[r2SCAN meta-GGA] NbTcB [Pmma, orthorhombic]: density = 9.00 g/cm³, energy above competing phases = -4 meV/atom, cohesive energy = 6.93 eV/atom, states at Fermi level = 0.39 per eV per atom